First-principles data

| crystal | space group | case | theory | remark | result |
|---|---|---|---|---|---|
| tetragonal NbAl3(101) surface | I4/mmm, No. 139 | outer planes as cut: Al/Nb/Al/Al at depths of 0.0/0.9/1.8/2.6 Å, axes: 3.8 × 3.8 × 8.6 Å | RPBE//rev-vdW-DF2 | not checked against measurements | specific surface energy (at mid-range chemical potentials) 2.23 J/m² |
| a free-standing (110) film of 6 cation layers cut from tetragonal (P42/nmc) ZrO2 | - | indexed on a 3.6 × 3.6 × 5.2 Å cell, in-plane lattice relaxed, with areas as cut, bare | one-shot HSE06 on r²SCAN+rVV10 orbitals and geometries | not checked against measurements | specific surface energy (mean of both faces) 1.68 J/m²; energy with respect to the bulk monoclinic (P21/c) phase 558.4 meV per cation; ΔE_bulk of the parent phase relative to the m-phase (P21/c) 96.6 meV per cation |
| antipolar Pbca HfO2 (010) slab in vacuum (5 cation layers) | - | Miller indices referred to a 10.0 × 5.2 × 5.0 Å cell, clean surface | r²SCAN+rVV10 | not checked against measurements | specific surface energy (mean of both faces) 2.23 J/m²; energy with respect to the bulk monoclinic (P21/c) phase 724.6 meV per cation; ΔE_bulk of the parent phase relative to the m-phase (P21/c) 24.0 meV per cation; magnitude of the vacuum-level step across the film 0.00 eV |
| a free-standing (-201) film of 6 cation layers cut from β (C2/m) Ga2O3 | - | indexed on a 12.2 × 3.0 × 5.8 Å cell, 2×1 cell, with 2 HCl taken up on each face per 45 Å² cell | PBEsol on r²SCAN+rVV10 geometries | not checked against measurements | specific surface energy (mean of both faces, relative to the crystal and free HCl at 0 K) -0.28 J/m²; energy relative to the bulk β (C2/m) phase and free HCl at 0 K -65.3 meV per cation; adsorption energy per HCl relative to the bare film (negative if favorable) -1.672 eV |